DFT results

Formula  Symmetry  Case  Theory  Remark  Result
clean GaN(0001) with N adatoms, strained by +3.0% in its plane  -  reaction 2 N (adatoms) → N2(g) (desorption of a group V dimer) at two adatoms in neighbouring hollows (bare N and bare N), not counting the cost of moving one adatom there from the 2×2 pattern, 1.11 nm² cell  r²SCAN+rVV10  not checked against measurements; a spin crossing wasn't calculated; the surface rearranged as it relaxed  E_a 2.92 eV
diamond cubic Si  Fd-3m  B on Si's site next to interstitial Co, charge 0, spin 1, about C3v symmetry, nucleus: Co with 1 B at 2.17 Å and 9 Si at 2.44 to 2.79 Å, part of the defect and with the most spin  PBEsol on HSE06 geometries  not checked against measurements  e²Qq/h (⁵⁹Co) 2.25 MHz
bare Ru(0001)  -  (cyclopentadienyl)tris(dimethylamido)hafnium adsorbed on a full inhibitor layer of butanoic acid (bound by nPrCOOH → C4H7O2* + ½ H2; 6.3 per nm²), 1.57 nm² cell, gas at 10 Pa  transition-state theory on optB88-vdW//r²SCAN+rVV10  not checked against measurements; with estimated vibrations  log₁₀ of the equilibrium fractional surface coverage of the undissociated molecule at 250 °C, reactions excluded -8.3
melt-quenched amorphous InGaZnO4 (quench rate 270 K/ps)  -  O atom (bonded to 1 In, 1 Ga and 2 Zn; 3.48 Å from the defect) at interstitial H (charge +1; as a hydroxyl; nearest metals Ga at 2.5 Å, In at 2.7 Å, Zn at 3.0 Å, In at 3.2 Å and Ga at 3.6 Å)  r²SCAN  such values missed their lab check; a learned potential made the glass; the sign means little, as η is near 1  ¹⁷O C_Q -3.34 MHz; quadrupolar asymmetry 0.97
reaction Ru(Me-amd)2(CO)* → Ru(Me-amd)(CO)* + Me-amd* on Al-terminated RuAl(100)  -  Me-amd: N,N'-dimethylacetamidinate  harmonic transition-state theory on optB88-vdW//rev-vdW-DF2  the same calculation in rev-vdW-DF2 missed its lab check on barriers; the barrier may be too low, as DFT didn't follow the whole path  log10(k_1/s⁻¹), forward step, T = 200 °C 10.1; log10(k_1/s⁻¹), forward step, T = 300 °C 10.7; log10(k_1/s⁻¹), forward step, T = 400 °C 11.1; 300 °C reverse rate constant per site at unit coverages, log10(k/s⁻¹) 2.6
the gas-phase addition RuOF4 + CH3OH → Ru(CH3O)(OH)F4  -  -  ωB97X-D3(BJ)  spin-contaminated  Hirshfeld partial charge on Ru in the reaction product 0.89 e
borosilicate glass with four B to 15 Si (modelled as Si30B8O72)  -  reaction Si-O + HF → Si-F + H-O of one molecule with one Si-O bond, at one 1.61 Å bond picked as typical, with the attacked Si bonded to 4 O, and the leaving O to 2 Si at an angle of 148° to the bond  r²SCAN+rVV10  not checked against measurements; the glass is a bond-switching model  energy of the pre-reaction complex relative to the gas-phase molecule and the bare glass -0.44 eV
a-SiO2 slab with 4.1 surface OH per nm²  -  reaction O-H* + HfCp(NMe2)3 → O-Hf(C5H5)(NMe2)2* + HNMe2 (HfCp(NMe2)3 = (cyclopentadienyl)tris(dimethylamido)hafnium) at a full inhibitor layer of butyl(dimethylamino)dimethylsilane (bound by SiMe2(nBu)(NMe2) + H* → SiC6H15* + C2H7N; 2.1 per nm²), less one molecule per cell,, surface cell area 1.45 nm²  optB88-vdW//r²SCAN+rVV10  not checked against measurements; one patch of a glass that a learned potential made; the slab has a lower form  ΔE_rxn (separated reactants → adsorbed products) -2.26 eV; net reaction energy with reactants and products at infinite separation -1.70 eV
gas-phase reaction YCl2(OtBu) → YCl2 + OtBu  -  -  PBE0-D3(BJ)  not checked against measurements  bond dissociation enthalpy at 298 K 480.7 kJ/mol; entropy change of the reaction at 298 K and 1 bar 158 J/(mol K)
reaction CoH(PF3)4(g) + AlI3(g) → CoAl(s) + 4 PF3(g) + 1/2 H2(g) + 3/2 I2(g)  -  -  rev-vdW-DF2  this method missed its lab check, putting depositions too far uphill  ZPE-uncorrected reaction energy (electronic energies only) 3.62 eV; Gibbs free energy of reaction at 200 °C and 1 bar partial pressure of each gas 0.53 eV; Gibbs free energy of reaction at 300 °C and 1 bar partial pressure of each gas -0.05 eV; Gibbs free energy of reaction at 400 °C and 1 bar partial pressure of each gas -0.62 eV
electron-impact ion-pair formation from gas-phase CrO2 giving CrO⁺ and O⁻  -  -  r²SCAN-D4//ωB97X-D3(BJ)  not checked against measurements  thermodynamic threshold (T = 0 K) 12.37 eV
monoclinic (P21/c) HfO2 with Al on 3.12% of the cation sites and Ta on 3.12% of the cation sites  -  stress-free, one quasi-random Hf30AlTaO64 cell  r²SCAN+rVV10  -  lattice parameter β of the monoclinic cell 99.1 deg; cell volume normalised by the number of cation sites 34.02 Å³
SiH4 adsorbed on single-layer WSe2 without a substrate  -  adsorbed without dissociation, 0.66/nm²  rev-vdW-DF2//r²SCAN+rVV10  not checked against measurements  adsorption energy (negative if bound) -0.18 eV
4H-silicon carbide  -  Vac(C)-Ti(Si) complex, 4H polytype, charge +1, spin 1/2, on the hexagonal site of C and the quasi-cubic site of Si, about Cs symmetry, nucleus: Si with 3 C at 1.85 to 1.88 Å, 3.0 Å from the atom with the most spin, mean of 2 alike  r²SCAN on HSE06 geometries  the isotropic part lacks core polarization  ²⁹Si Fermi contact term -32.3 MHz; A_dip(²⁹Si) (A∥ = A_iso + 2A_dip) -6.76 MHz
beta-Si3N4 (0001) surface, 6.0 NH2/nm² + 6.0 NH/nm²  -  reaction N-H* + HfCp(NMe2)3 → N-Hf(C5H5)(NMe2)2* + HNMe2 (first ligand exchange), 1.50 nm² supercell  HSE06-D3(BJ)//r²SCAN+rVV10  r2SCAN+rVV10 missed its lab check on barriers; includes a rearrangement after desorption  energetic span δE, max(E_j − E_i) with state j after state i, desorption included 1.16 eV
cuprite cuprous oxide  -  H(i)-H(i) complex, global-minimum configuration found for each charge state  HSE  not checked against measurements  relaxation volume for q = +1, E_F at the VBM 16.7 Å³; trace of the relaxation volume tensor for q = +1, E_F at the CBM 20.5 Å³
single Ru adatom on hydroxylated α-Al2O3(0001), with 15.3 bridging OH per nm²  -  adsorption only, no surface reaction  HSE06+D3(BJ)//r²SCAN+rVV10  the same calculation in r2SCAN+rVV10 missed its lab check; rests on an intact structure that is metastable against reacting with the surface  adsorption energy relative to the isolated gas-phase atom (positive = exothermic) 0.88 eV
ZrO2  P42/nmc  interstitial Si  r²SCAN with HSE06 band edges  a lower state may be missing; the guest may have taken a host atom's site; such peaks were too low in GaN  emission peak energy for radiative hole capture in charge state 0 3.76 eV
gas-phase reaction Ge(NMe2)3(OH) → Ge(NMe2)2(OH) + NMe2  -  -  PBE0-D3(BJ)  not checked against measurements  bond dissociation enthalpy at 298 K 286.4 kJ/mol; entropy change of the reaction at 298 K and 1 bar 200 J/(mol K)
bare (100) surface of MgO  -  etch step CH2F2(g) → CH2F (on 1 Mg and 1 O) + F (on 1 Mg) (CH2F2 breaking its C-F bond), cell area 1.41 nm²  r²SCAN+rVV10  not checked against measurements  adsorption energy of the pre-reaction complex (negative if exothermic) -0.45 eV; energy of the product state with respect to the non-interacting reactants -0.66 eV
bare Ir(111)  -  C atom (bonded to 3 F and C; C-F 1.34 to 1.35 Å, C-C 1.53 Å) of intact adsorbed hexafluoroacetylacetone (enol), coverage 0.98 per nm²  PBEsol ΔSCF on r²SCAN+rVV10 geometries  not checked against measurements  core-level C 1s binding-energy shift (relative to C bonded to 3 F and C in gaseous Hhfac, 1.32, 1.34, 1.35 and 1.54 Å from its heavy neighbours, after adding the adsorbate-free surface's work function) -2.13 eV
a free-standing (010) film of 8 cation layers cut from polar orthorhombic (Pca21) HfO2  -  polar axis c, with 2 H2O taken up on each face per 26 Å² cell  r²SCAN on r²SCAN+rVV10 geometries  not checked against measurements; sensitive to the arrangement of H  absolute difference in E_vac between the top and bottom surfaces 0.00 eV
B20 ruthenium monosilicide  -  point defect Mo(i), Δμ_i = 0 for all elements, relative to the elemental phases  r²SCAN with HSE06 band edges  an unsure finite-size correction; a lower state may be missing; not checked against measurements  formation energy (E_F = E_g/2) 6.78 eV; defect charge state q (E_F at midgap) 2 e
amorphous indium-zinc oxide (2:1 In:Zn)  -  O atom (bonded to 3 In and 1 Zn; 3.46 Å from the defect) at interstitial H (charge +1; as a hydroxyl; nearest metals In at 2.4 Å, In at 2.7 Å, In at 2.8 Å, In at 2.9 Å and In at 3.3 Å)  r²SCAN  not checked against measurements; a learned potential made the glass; without the cell's charged background, about 0.2 eV higher per unit of positive charge; with the core hole its sign may differ  initial-state ΔBE(O 1s) vs. the O mean in the defect-free film 0.05 eV; initial-state oxygen 1s core-electron binding energy minus that of the same atom without the defect 0.23 eV